First-principles data

| Formula | Space group | Case | Functional | Remark | Static dielectric constant | expt. |
|---|---|---|---|---|---|---|
| CaSnF6 | P312 | - | DFT (LDA) | - | 5.8 | - |
| cadmoselite (cadmium selenide) | - | +0.75% strain applied along the [11-20] axis | DFT-r2SCAN | doubtful | 9.9 | unstrained CdSe (P63mc): static permittivity 9.7 (low frequency) |
| Mg5SeS2Te2 | Imm2 | - | DFT-r2SCAN | - | 7.0 | - |
| Mg2Si2PSbAs2 | C2 | - | DFT-r2SCAN | doubtful | 11.4 | - |
| CdBe7S5Se3 | P3m1 | biaxially strained by +0.5% in the (0001) plane | DFT-r2SCAN | - | 7.8 | - |
| In2Al3As3P2 | Imm2 | at 4 gigapascals | DFT-PBEsol | doubtful | 12.2 | - |
| PdTl2F6 | Fm-3m | -2.25% uniaxial strain along [110] | DFT-r2SCAN | doubtful: two programs disagree under PBEsol | 12.2 | - |
| BaRaSe2 | Pmmm | (3+3) SL | DFT-PBEsol | - | 14.1 | - |
| zinc-blende ZnSe | F-43m | - | DFT (LDA) | doubtful | 10.1 | static permittivity 9.1 (unclamped) |
| Al6As5N | P31m | - | DFT-PBEsol | doubtful | 12.7 | - |
| Sc2SiGeO7 | Cm | - | DFT-PBEsol | - | 11.7 | - |
| silica | I-42d | +1% strain applied along the [110] axis | DFT-PBEsol | - | 3.9 | unstrained SiO2 (phase not stated): static permittivity 4 (298 K) |
| AgBC4P4 | P-43m | - | DFT-r2SCAN | - | 3.9 | - |
| Ba2HFI2 | P-4m2 | lattice parameters set to Ba2HFBr2 values | DFT-PBEsol | - | 8.1 | - |
| BaLa2O4 | Fd-3m | - | DFT-PBEsol | - | 18.5 | - |
| Ag4TiTe3S | Cm | - | DFT-PBEsol | doubtful | 11.8 | - |
| Rb2TiBr2Cl4 | I4/mmm | - | r2SCAN+D3(BJ) | - | 7.3 | - |
| BiTeF | P63mc | biaxially strained by -1% in the (0001) plane | DFT-r2SCAN | - | 35.0 | - |
| CsCuSe | Cmcm | +1.2% uniaxial strain along [100] | DFT-r2SCAN | - | 7.1 | - |
| Sr2SeH2 | P-3m1 | - | DFT-PBEsol | - | 9.6 | - |
| beryllium telluride | P42/mnm | - | r2SCAN+D3(BJ) | - | 7.8 | - |
| K2BeGeTe4 | I-4 | - | DFT-PBEsol | - | 14.4 | - |
| CaO | P63/mmc | +1.5% biaxial strain in the (0001) plane, other dimensions held | DFT-r2SCAN | - | 13.8 | unstrained CaO (Fm-3m): static permittivity 11.8 (ceramic, at 1 MHz) |
| K2NaLiTeSe | I212121 | - | DFT-r2SCAN | - | 10.0 | - |
| Rb2PtTe2 | Immm | - | DFT-PBEsol | - | 10.6 | - |
| Ac2SeSBr2 | P-4m2 | - | DFT-r2SCAN | - | 12.7 | - |
| Rb2ClBr | P4/mmm | - | DFT-PBEsol | - | 5.7 | - |
| BaCaPdO4 | P2/m | - | DFT (LDA) | doubtful | 13.1 | - |
| CaZn2TeO6 | R3 | - | DFT-r2SCAN | - | 15.6 | - |
| InAl4Sb5 | I-4m2 | - | r2SCAN+D3(BJ) | - | 12.2 | - |
| Zn3PI3 | Pm | -3.6% strain applied along the [100] axis | DFT-PBEsol | - | 9.4 | - |
| Sr2HfZr2O8 | C2/m | - | DFT-PBEsol | - | 16.0 | - |